DFT results

DFT-r2SCAN gives Co substituting for Ga in ZnGaInO4 (P2/m) (ordered cations, spin moment of 4 μB in the 0 charge state and 3 μB in the -1 charge state) a generalised configuration coordinate offset ΔQ between the 0 and -1 charge states of 2.25 amu^½ Å and a maximum atomic displacement between charge states 0 and -1 of 0.15 angstrom.
HISS gives Rh substituting for Zr in monoclinic ZrO2 (P2_1/c) (M_tot = 1 μ_B at q = -4, M_tot = 0 μ_B at q = -5, metastable state at q = -5) (remark: one charge is never the lowest (negative U); it has rearranged away from the named sites) a generalised configuration coordinate offset ΔQ between the -4 and -5 charge states of 8.61 amu^½ Å and a maximum atomic displacement between charge states -4 and -5 of 0.75 angstrom.
DFT-r2SCAN gives an oxygen divacancy in wurtzite ZnO (P6_3mc) (M_tot = 1 μ_B at q = +1, M_tot = 0 μ_B at q = 0) (remark: one charge is never the lowest (negative U); the pair isn't bound at some charges) a generalised configuration coordinate offset ΔQ between the +1 and 0 charge states of 5.28 amu^½ Å and a maximum atomic displacement between charge states +1 and 0 of 0.31 angstrom.
DD-r2SCAN gives Y on Si's site in zinc-blende SiGe (F-43m) (an ordered alloy, net spin 0 μB at charge +1 and 1 μB at charge 0) a generalised configuration coordinate offset ΔQ between the +1 and 0 charge states of 9.43 amu^½ Å and a maximum atomic displacement between charge states +1 and 0 of 0.69 angstrom.